DFT results

According to PBEsol+SOC, Zr$_{2}$NiAg (Fm$\bar{3}$m, no. 225) has a density of states within about 0.2 eV of the Fermi level of 1.345 states/eV per atom.

At the TM level, Y2PbSnO6 (R-3) (on the lattice of La2PbSnO6) shows a computed smallest direct gap of 2.864 eV.